First-principles data

Q: What does MACE-MPA-0 (machine-learned potential) give for AuAg(100) (space group Pmma, #51) (11.9 Å film)?
A: The surface energy is 0.65 J/m2.

Q: What does PBEsol give for ordered Hf0.5Ti0.5Ge2(110) (space group C2/m, #12) (5.9 Å film)?
A: The surface energy is 1.28 J/m2.

Task: estimate the HSE12s result for MgSi2O5(001) (space group Cmcm, #63) (4.8 Å film) (remark: doubtful: it includes the strain energy of another functional's geometry).
Answer: surface energy 1.01 J/m2

Q: What does WC give for the (100) surface of Na2CrO4 (space group I-42m) (8.3 Å film) (remark: doubtful: it includes the strain energy of another functional's geometry)?
A: The surface energy is 0.33 J/m2.

Task: estimate the PBEsol result for ordered Rb0.5K0.5Au(010) (space group Amm2, #38) (14.1 Å film).
Answer: surface energy 0.33 J/m2

Q: What does vdW-DF3-opt1 give for the (010) surface of Ba2AuN2 (space group C2/c) (8.5 Å film) (remark: doubtful: it includes the strain energy of another functional's geometry)?
A: The surface energy is 0.65 J/m2.

Task: estimate the r²SCAN result for PtNi3(11-20) (space group R-3m, #166) (3.9 Å film).
Answer: surface energy 2.20 J/m2

Q: What does PBEsol give for Ti3IrO(110) (space group Cmcm, #63) (5.7 Å film) (remark: doubtful: the cells may differ in a second way, such as a distortion that only some of them made, so their differences needn't come from the stated change)?
A: The surface energy is 2.06 J/m2.

Task: estimate the PBEsol result for the (101) surface of IrO2 (space group P42/mnm) (5.2 Å film).
Answer: surface energy 1.86 J/m2

Q: What does r²SCAN give for Sr4IrAu(101) (space group P4/mmm, #123) (16.9 Å film)?
A: The surface energy is 0.46 J/m2.

Task: estimate the r²SCAN result for Ag2GeS3(010) (space group Cc, #9) (6.0 Å film).
Answer: surface energy 0.39 J/m2

Q: What does r²SCAN give for RhPt2Ga2(11-20) (space group P-3m1, #164) (8.2 Å film)?
A: The surface energy is 1.62 J/m2.

Task: estimate the r2SCAN+D3(BJ) result for CrB-type YGe(110) (3.9 Å film).
Answer: surface energy 1.84 J/m2

Task: estimate the PBEsol+D3(BJ) result for KTlCl4(001) (space group I4_1/a, #88) (15.1 Å film) (remark: doubtful: it includes the strain energy of another functional's geometry).
Answer: surface energy 0.25 J/m2

Q: What does r²SCAN give for Ga4BP4Sb(11-20) (space group R3m, #160) (5.7 Å film)?
A: The surface energy is 0.54 J/m2.

Q: What does BEEF-vdW give for the (110) surface of Cs2TaF2Br4 (space group C2/m) (6.1 Å film) (remark: doubtful: it includes the strain energy of another functional's geometry)?
A: The surface energy is 0.11 J/m2.

Q: What does PET-OMat-S (machine-learned potential) give for BaNd2CoO5(100) (space group Immm, #71) (3.7 Å film)?
A: The surface energy is 0.85 J/m2.

Task: estimate the rMS-RPBEl result for ScIrGa2(110) (space group Cmcm, #63) (3.8 Å film) (remark: doubtful: it includes the strain energy of another functional's geometry).
Answer: surface energy 1.69 J/m2

Q: What does LDA give for Au2GaSn2(010) (space group Cmc2_1, #36) (13.0 Å film) (remark: doubtful: it includes the strain energy of another functional's geometry)?
A: The surface energy is 0.60 J/m2.

Task: estimate the PBEsol result for CdZn4SeTe4(11-20) (space group R3m, #160) (6.4 Å film).
Answer: surface energy 0.31 J/m2

Q: What does PBEsol give for the (010) surface of GaAlAsSb (space group Pmc21) (14.4 Å film)?
A: The surface energy is 0.50 J/m2.

Task: estimate the HSE06 result for CaHSBr(11-20) (space group P6_3mc, #186) (6.5 Å film).
Answer: surface energy 0.32 J/m2

Task: estimate the EAM (force field) result for the (311) surface of Ag (space group Fm-3m) (15.9 Å film).
Answer: surface energy 0.76 J/m2
Measurements on Ag (Fm-3m) find a mean surface energy of 1.12 J/m² (solid at melting point).

Q: What does r2SCAN+D3(BJ)-ATM give for ordered SrS0.8Se0.2(100) (space group C2/m, #12) (12.3 Å film)?
A: The surface energy is 1.34 J/m2.